DFT results

InAsO$_3$ [R3m, no. 160] / r²SCAN, without spin-orbit coupling, at 300 K / conduction-band density of states effective mass: 0.49 m_e / hole density-of-states effective mass: 2.72 m_e
Rb$_2$SnO$_2$S [Cmcm, no. 63] / r²SCAN+rVV10 / conduction-band density of states effective mass: 0.39 m_e / hole density-of-states effective mass: 3.60 m_e / smallest splitting between the lowest and next conduction bands near the conduction band minimum: 2.26 eV / electron effective mass in the lightest direction: 0.32 m_e / heaviest principal electron mass: 0.48 m_e / absolute CBM offset between spin channels: 0.00 eV
BiGaO$_3$ (bismuth gallium oxide) [Pcca, no. 54] / r²SCAN+rVV10 / conduction-band density of states effective mass: 0.36 m_e / hole density-of-states effective mass: 2.48 m_e / smallest splitting between the lowest and next conduction bands near the conduction band minimum: 1.65 eV / electron effective mass in the lightest direction: 0.34 m_e / heaviest principal electron mass: 0.38 m_e / absolute CBM offset between spin channels: 0.00 eV
MgTeO$_4$ [P2$_1$/c, no. 14] / r2SCAN meta-GGA / conduction-band density of states effective mass: 0.45 m_e / hole density-of-states effective mass: 1.95 m_e / smallest splitting between the lowest and next conduction bands near the conduction band minimum: 3.02 eV / electron effective mass in the lightest direction: 0.40 m_e / heaviest principal electron mass: 0.57 m_e / absolute CBM offset between spin channels: 0.00 eV
zinc(II) selenide (ZnSe) [P6$_3$mc, no. 186] / r²SCAN+rVV10 / conduction-band density of states effective mass: 0.13 m_e / hole density-of-states effective mass: 1.62 m_e / smallest splitting between the lowest and next conduction bands near the conduction band minimum: 0.59 eV / electron effective mass in the lightest direction: 0.13 m_e / heaviest principal electron mass: 0.13 m_e / absolute CBM offset between spin channels: 0.00 eV; vs experimental value: ZnSe (F-43m): electron mass 0.14 m_e (298 K)
ScGaO$_3$ (scandium gallium oxide) [P6$_3$cm, no. 185] / r²SCAN+rVV10 / conduction-band density of states effective mass: 0.45 m_e / hole density-of-states effective mass: 8.55 m_e / smallest splitting between the lowest and next conduction bands near the conduction band minimum: 0.88 eV / electron effective mass in the lightest direction: 0.43 m_e / heaviest principal electron mass: 0.51 m_e / absolute CBM offset between spin channels: 0.00 eV
orthorhombic barium germanate / r2SCAN meta-GGA / conduction-band density of states effective mass: 0.43 m_e / hole density-of-states effective mass: 10.93 m_e / smallest splitting between the lowest and next conduction bands near the conduction band minimum: 0.91 eV / electron effective mass in the lightest direction: 0.42 m_e / heaviest principal electron mass: 0.46 m_e / absolute CBM offset between spin channels: 0.00 eV
Li$_4$Hf$_3$S$_8$ (lithium hafnium sulfide) [R-3m, no. 166] / r²SCAN+rVV10 / conduction-band density of states effective mass: 1.87 m_e / hole density-of-states effective mass: 2.41 m_e / smallest splitting between the lowest and next conduction bands near the conduction band minimum: 0.00 eV / electron effective mass in the lightest direction: 0.46 m_e / heaviest principal electron mass: 0.89 m_e / absolute CBM offset between spin channels: 0.00 eV
Cu3PS4 [Pmn21] / a calculation of effective masses (r²SCAN on HSE06's structure, without spin-orbit coupling) / conduction-band density of states effective mass: 1.78 m_e / hole density-of-states effective mass: 1.29 m_e / avg. m$_h$*: 1.09 m_e / smallest splitting between the lowest and next conduction bands near the conduction band minimum: 0.00 eV / electron effective mass in the lightest direction: 0.39 m_e / heaviest principal electron mass: 2.69 m_e
Ba$_3$Sc$_2$O$_6$ (barium scandium oxide) [I4/mmm, no. 139] / r²SCAN+rVV10 / conduction-band density of states effective mass: 2.05 m_e / hole density-of-states effective mass: 2.70 m_e / smallest splitting between the lowest and next conduction bands near the conduction band minimum: 2.21 eV / electron effective mass in the lightest direction: 0.73 m_e / absolute CBM offset between spin channels: 0.00 eV / energy separation to the next conduction band at the CBM: 2.30 eV
Be2Sn2As3P [C2] / r²SCAN+rVV10 / conduction-band density of states effective mass: 0.69 m_e / hole density-of-states effective mass: 0.71 m_e / smallest splitting between the lowest and next conduction bands near the conduction band minimum: 0.05 eV / electron effective mass in the lightest direction: 0.24 m_e / heaviest principal electron mass: 1.62 m_e / absolute CBM offset between spin channels: 0.00 eV
rock-salt MgS [Fm-3m] / r²SCAN+rVV10 / conduction-band density of states effective mass: 0.77 m_e / hole density-of-states effective mass: 3.55 m_e / smallest splitting between the lowest and next conduction bands near the conduction band minimum: 1.32 eV / electron effective mass in the lightest direction: 0.36 m_e / heaviest principal electron mass: 0.36 m_e / absolute CBM offset between spin channels: 0.00 eV